Simulation summary

Crystal & System & Functional & Remark & Intrinsic E_c from the steepest slope of the path (forward) [MV/cm] & Intrinsic E_c from the steepest slope of the path (backward) [MV/cm] \\
\hline
polar orthorhombic ZrO2 (space group 29) with a cation-site Ce fraction of 18.8% & σ = 0, Zr26Ce6O64 SQS (one configuration), homogeneous P reversal through Pbcm, O anions traversing the metal planes & DFT-LDA & the same calculation in r2SCAN+rVV10 missed its lab check; real films switch at far lower fields & 12.9 & 12.7 \\
wurtzite GaN alloyed with Mg and Si at 16.7% and 16.7% of the cation sites, respectively & zero pressure, single Ga32Mg8Si8N48 SQS realization, uniform (no nucleation or domain walls) switching through the layered hexagonal structure & DFT-LDA & the same calculation in r2SCAN+rVV10 missed its lab check; real films switch at far lower fields & 41.6 & 42.6 \\
Y/F co-substituted polar orthorhombic ZrO2, Y at 6.25% of the cation sublattice and F at 3.12% of the anion sublattice & σ = 0, Zr30Y2O62F2 SQS (one configuration), homogeneous P reversal through Pbcm, O anions traversing the metal planes & GGA-PBEsol & the same calculation in r2SCAN+rVV10 missed its lab check; real films switch at far lower fields & 14.3 & 14.3 \\
polar orthorhombic ZrO2 (space group 29) with a cation-site Sn fraction of 6.25% & σ = 0, Zr30Sn2O64 SQS (one configuration), homogeneous P reversal through Pbcm, O anions traversing the metal planes & r2SCAN meta-GGA & the same calculation in r2SCAN+rVV10 missed its lab check; real films switch at far lower fields & 14.2 & 14.2 \\
polar orthorhombic (Pca21) Hf0.5Zr0.5O2 with Ca on 6.25% of the cation sites and Nb on 12.5% of the cation sites & stress-free, one quasi-random Hf13Zr13Nb4Ca2O64 cell, uniform polarization reversal through the tetragonal structure & GGA-PBEsol & the same calculation in r2SCAN+rVV10 missed its lab check; the tetragonal structure is no minimum here, so the path may pass by others; real films switch at far lower fields & 10.1 & 13.5 \\
wurtzite AlN with Sc on 33.3% of the cation sites & (0001) film at 0% biaxial strain, one quasi-random Al32Sc16N48 cell, uniform polarization reversal through the layered hexagonal structure & r2SCAN meta-GGA & the same calculation in r2SCAN+rVV10 missed its lab check; real films switch at far lower fields & 23.3 & 23.2 \\
polar Pca2₁ HfO2 with cation-site fractions of 6.25% Sc and 6.25% Ta & σ = 0, Hf28Sc2Ta2O64 SQS (one configuration), homogeneous P reversal through Pbcm, O anions traversing the metal planes & r²SCAN+rVV10 & this method missed its lab check; real films switch at far lower fields & 17.4 & 17.4 \\
polar orthorhombic Hf0.5Zr0.5O2 (space group 29) with a cation-site Ge fraction of 6.25% & (001) thin film, in-plane biaxial strain -1%, one Hf15Zr15Ge2O64 quasirandom supercell, homogeneous ferroelectric switching along the polar/spacer layer-exchange path & r²SCAN+rVV10 & this method missed its lab check; real films switch at far lower fields & 10.5 & 10.1 \\
polar Pca2₁ Hf0.5Zr0.5O2 containing Sc on 6.25% of cation sites together with compensating O-site vacancies on 1.56% of O sites & (111) thin film, in-plane biaxial strain 0%, one Hf15Zr15Sc2O63 quasirandom supercell, homogeneous ferroelectric switching along the polar/spacer layer-exchange path & r2SCAN meta-GGA & the same calculation in r2SCAN+rVV10 missed its lab check; real films switch at far lower fields & 12.0 & 10.9 \\
polar Pca2₁ HfO2 containing Pb on 6.25% of cation sites together with compensating O-site vacancies on 3.12% of O sites & 0 GPa, one Hf30Pb2O62 quasirandom supercell, spatially uniform +P to −P switching, tetragonal pathway & DFT-LDA & the same calculation in r2SCAN+rVV10 missed its lab check; the tetragonal structure is distorted; real films switch at far lower fields & 23.0 & 13.9 \\
polar orthorhombic (Pca21) HfO2 with Sc on 6.25% of the cation sites, compensating vacancies on 1.56% of the O sites and uncompensated vacancies on 1.56% of the O sites & stress-free, one quasi-random Hf30Sc2O62 cell, uniform polarization reversal with the polar and spacer layers swapping roles & r²SCAN+rVV10 & this method missed its lab check; another path to the same state is lower; real films switch at far lower fields & 17.8 & 14.4 \\
polar orthorhombic (Pca21) Hf0.5Zr0.5O2 with Ge on 9.38% of the cation sites & stress-free, one quasi-random Zr15Hf14Ge3O64 cell, uniform polarization reversal through the tetragonal structure & GGA-PBEsol & the same calculation in r2SCAN+rVV10 missed its lab check; real films switch at far lower fields & 9.4 & 6.5 \\
o-HfO2 (Pca2₁, polar) & biaxial strain -1% in the (111) film plane, domain-wall-free switching along the path that swaps polar and spacer layers & r2SCAN meta-GGA & the same calculation in r2SCAN+rVV10 missed its lab check; another path to the same state is lower; real films switch at far lower fields & 14.3 & 14.3 \\
polar Pca2₁ Hf0.5Zr0.5O2 containing Lu on 12.5% of cation sites together with compensating O-site vacancies on 3.12% of O sites & σ = 0, Hf14Zr14Lu4O62 SQS (one configuration), homogeneous P reversal through Pbcm, O anions traversing the metal planes & r²SCAN+rVV10 & this method missed its lab check; real films switch at far lower fields & 23.0 & 32.7 \\
wurtzite AlN with 8.33% Gd on the cation sublattice & zero pressure, single Al44Gd4N48 SQS realization, uniform (no nucleation or domain walls) switching through the layered hexagonal structure & DFT-LDA & the same calculation in r2SCAN+rVV10 missed its lab check; real films switch at far lower fields & 26.1 & 26.0 \\
Hf0.5Zr0.5O2 (polar orthorhombic, Pca2_1) with Al on 6.25% of cation sites and O-site vacancies of which 1.56% of O sites are compensating and 3.12% uncompensated & σ = 0, Hf15Zr15Al2O61 SQS (one configuration), homogeneous P reversal through Pbcm, O anions traversing the metal planes & DFT-LDA & the same calculation in r2SCAN+rVV10 missed its lab check; real films switch at far lower fields & 18.3 & 14.7 \\